Calculated properties

At the r2SCAN+rVV10+SOC level, Rh<sub>4</sub>Y<sub>3</sub>Zr (P4/mmm, tetragonal) shows an average DOS within approximately ±0.4 eV of the Fermi level of 0.547 states/eV per atom.
According to hybrid DFT (HSE06), the (11-20) surface of Hf2ZnN (R-3m) (8.0 Å film) (remark: doubtful: it includes the strain energy of another functional's geometry) has a surface formation energy of 2.1 J/m².
At the DFT (r2SCAN) level, Ag<sub>2</sub>Cu<sub>3</sub>IrNi<sub>6</sub> (Immm, orthorhombic) (remark: doubtful) shows a volume of 12 A^3/atom.
At the DFT (PBEsol) level, a neutral vacancy on the Y sublattice in CaCu<sub>6</sub>Y<sub>2</sub> (P6/mmm, hexagonal) (simulation box of 27 atoms) shows an average DOS within approximately ±0.4 eV of the Fermi level of 0.538 states/eV per atom.
According to DFT (PBEsol), a (100)-oriented slab of Cu<sub>8</sub>Pd (approx. thickness: 12 Å, orientation: {110} (parent cubic basis)) has a length of lattice vector a of 3.611 Å, a b lattice parameter of 7.640 Å, an avg. NN distance r<sub>NN</sub> of 2.481 Å and a thickness between the outermost atoms of 10.02 Å.
According to DFT (r2SCAN), Al<sub>3</sub>GaS<sub>2</sub>SeTe (Pm, monoclinic) has a harmonic average of the effective mass of holes over crystal directions of 1.019 m0, a shear modulus (VRH average) of 17.54 GPa, a Hill-averaged Young's modulus of 45.85 GPa, a largest normal-mode wavenumber at the simulation cell's Brillouin-zone center of 453.9 1/cm, a Hill-averaged Poisson ratio of 0.307 and an aggregate compressional wave velocity V<sub>P</sub> of 4.345 km/s.
At the DFT (r2SCAN) level, HfN<sub>4</sub>O<sub>2</sub>Zr<sub>3</sub> (Amm2, orthorhombic) (remark: doubtful) shows an effective mass of electrons of 0.37 m0.
According to PBEsol+SOC, a Re substitutional on Mg in wolframite-type magnesium molybdate (P2/c, monoclinic) (1 of 4 replaced) (remark: doubtful: the moment doesn't fit the electron count, so bands are partly filled on this k-mesh) has a total spin magnetic moment of the cell of 0.835 μB, a max. atomic spin moment m<sub>s</sub> of 0.950 μB and a maximum absolute m<sub>orb</sub> over all atomic sites of 0.042 μB.
According to SOGGA, a La<sub>6</sub>RhSn<sub>2</sub>(10-10) slab (P-62m, hexagonal) (film thickness 7.3 Å) has a work function φ of 2.6 eV.
According to DFT (r2SCAN), a CoHfRhSc(110) slab (F-43m, cubic) (film thickness 6.7 Å) has a spin polarization ratio near the Fermi energy of 1.74 % and a max. atomic spin moment m<sub>s</sub> of 1.454 μB.
At the DFT (r2SCAN) level, a FeSSe(010) slab (P2<sub>1</sub>/c, monoclinic) (film thickness 13.8 Å) shows a surface formation energy of 1.2 J/m².
At the DFT (PBEsol) level, a neutral vacancy on the C sublattice (site 2 of 2) in a sheet of zinc tetracyanoborate (simulation box of 19 atoms) shows a theoretical largest E<sub>g</sub> near the Fermi energy of 2.532 eV and a theoretical energy separation between the highest filled and lowest empty states of 2.532 eV.
At the DFT (r2SCAN) level, a neutral S interstitial in Be2Zn3SSe4 (Cm) (30-atom cell, from the pure elements) shows a formation enthalpy of 1.5 eV.
At the WC level, AlCa<sub>6</sub>Zn (I4/mmm, tetragonal) shows an average DOS within approximately ±0.2 eV of the Fermi level of 0.797 states/eV per atom.
According to DFT (r2SCAN), CuNb<sub>3</sub>Ru<sub>4</sub> (I4/mmm, tetragonal) has a length of lattice vector a of 4.423 Å and a c-axis length of 12.29 Å.
According to hybrid DFT (HSE06), Ga substituting for Hg (next to 4 Te) in Hg5SeTe4 (I-4) (1 in 15) has a theoretical energy separation between the highest filled and lowest empty states of 0.000 eV.
According to r2SCAN+SOC, EuH<sub>6</sub>Mg<sub>2</sub> (P4/mmm, tetragonal) has a theoretical energy separation between the highest filled and lowest empty states of 0.000 eV.
According to hybrid DFT (HSE06), a Ga<sub>5</sub>Mn<sub>2</sub>(100) slab (P4/mbm, tetragonal) (film thickness 8.7 Å) has an average DOS within approximately ±0.2 eV of the Fermi level of 0.428 states/eV per atom, a spin polarization ratio near the Fermi energy of -20.49 % and a max. atomic spin moment m<sub>s</sub> of 4.068 μB.
According to HSEsol, LaY3Ru4Pb4Si4 (Cm) has an average DOS within approximately ±0.4 eV of the Fermi level of 0.294 states/eV per atom and a ΔE<sub>mix</sub> vs. P21/m LaRuPbSi and P21/m YRuPbSi of 6.480 meV/atom.
According to TM, a Hf substitutional on vanadium in alpha-zinc orthovanadate (1 of 4 replaced) (remark: doubtful: it includes the strain energy of another functional's geometry) has an energy of substitution of -0.1 eV.
At the vdW-DF3-opt1 level, a Mg substitutional on Nb (12-fold site) in B<sub>2</sub>Nb<sub>3</sub> (P4/mbm, tetragonal) (1 of 18 replaced) shows an energy of substitution of 1.4 eV.
According to r2SCAN+SOC, a Pb substitutional on Ga in Co<sub>2</sub>GaZr<sub>5</sub> (I4/mcm, tetragonal) (1 of 4 replaced) has an energy of substitution of 0.5 eV.
According to DFT (r2SCAN), a Br substitutional on I (4-fold site) in I<sub>3</sub>MnRb (P-1, triclinic) (1 of 18 replaced) has a length of lattice vector a of 7.541 Å, a b lattice parameter of 7.833 Å, a c-axis length of 8.717 Å, a mean dopant–nearest-neighbour distance of 2.475 Å and a relative change in mean atomic volume of -0.853 %.
According to DFT (PBEsol), a Fe<sub>4</sub>NiPd<sub>4</sub>(110) slab (I4/mmm, tetragonal) (film thickness 11.4 Å) has an average DOS within approximately ±0.2 eV of the Fermi level of 0.951 states/eV per atom, a spin polarization ratio near the Fermi energy of -69.87 % and a max. atomic spin moment m<sub>s</sub> of 3.139 μB.